Ru (P63/mmc), Sb on Ru's site at the I1 stacking fault on (0001) by PBEsol on r2SCAN geometries (remark: not checked against measurements; the reference site may not be converged) => ΔE_seg (site adjacent to the fault plane, nearest position, negative = segregation favored) -0.517 eV
Nb (Im3̄m), Te substituting for Nb at the (112) coherent twin boundary, after in-plane rigid-body translation from the ideal configuration by RPBE on r2SCAN geometries (remark: not checked against measurements; the reference site may not be converged) => ΔE_seg (site adjacent to the fault plane, nearest position, negative = segregation favored) -0.104 eV
CSi (F4̄3m), O_Si at the (111) extrinsic stacking fault, defect charge of 0 by r²SCAN (remark: not checked against measurements) => ΔE_seg (site adjacent to the fault plane, nearest position, negative = segregation favored) 0.032 eV, segregation energy at the lowest-energy site near the fault (negative = bound) 0.003 eV, Δγ per 1% of sites (dilute random solution estimate) 1.5 mJ/m²
Re (P6₃/mmc), Ru substituting for Re at the I2 intrinsic stacking fault on (0001) by r²SCAN (remark: not checked against measurements) => ΔE_seg (site adjacent to the fault plane, nearest position, negative = segregation favored) 0.151 eV, segregation energy at the lowest-energy site near the fault (negative = bound) -0.019 eV
RuAl (Pm-3m), V on Al's site at the antiphase boundary on (110), with a shift of 1/2[1-11], after sliding sideways from the ideal structure by r²SCAN (remark: not checked against measurements) => ΔE_seg (site adjacent to the fault plane, nearest position, negative = segregation favored) 0.076 eV, segregation energy at the lowest-energy site near the fault (negative = bound) 0.017 eV
Si₂Ta (P6₂22), Sc substituting for Ta at the (0001) stacking fault, R = 1/6[21̄1̄0] by RPBE on r2SCAN geometries (remark: not checked against measurements) => ΔE_seg (site adjacent to the fault plane, nearest position, negative = segregation favored) 0.151 eV, segregation energy at the lowest-energy site near the fault (negative = bound) 0.106 eV
Si (P6₃/mmc), Si-site S substitution at the I3 (T2) fault lying in the (0001) plane, defect charge of 0 by PBEsol on rescaled r2SCAN geometries (VASP) (remark: not checked against measurements) => ΔE_seg (site adjacent to the fault plane, nearest position, negative = segregation favored) 0.090 eV, segregation energy at the lowest-energy site near the fault (negative = bound) -0.017 eV
Rh (Fm-3m), V on Rh's site at the intrinsic stacking fault on (111) by PBEsol on r2SCAN geometries (remark: not checked against measurements) => ΔE_seg (site adjacent to the fault plane, nearest position, negative = segregation favored) -0.165 eV
Al (Fm3̄m), O interstitial at the (111) intrinsic stacking fault by r2SCAN (VASP) (remark: not checked against measurements) => segregation energy at the lowest-energy site in the fault (negative = bound) -0.001 eV
TiSi2 (Fddd), Ti vacancy at the stacking fault on (001), with a shift of 1/4[110], axes b < a < c by RPBE on r2SCAN geometries (remark: not checked against measurements) => ΔE_seg (site adjacent to the fault plane, nearest position, negative = segregation favored) 0.033 eV, segregation energy at the lowest-energy site near the fault (negative = bound) -0.050 eV
BN (F4̄3m), N-site Sb at the (111) ISF, defect charge of 0 by r²SCAN (remark: not checked against measurements) => ΔE_seg (site adjacent to the fault plane, nearest position, negative = segregation favored) -0.412 eV, Δγ per 1% of sites (dilute random solution estimate) -5.1 mJ/m²
Mo (Im3̄m), Ge replacing Mo at the peak of the γ-surface path for a 1/2[11̄1] displacement on (110) by r²SCAN (remark: not checked against measurements) => ΔE_seg (site adjacent to the fault plane, nearest position, negative = segregation favored) -0.732 eV, Δγ per 1% of sites (dilute random solution estimate) -29.9 mJ/m²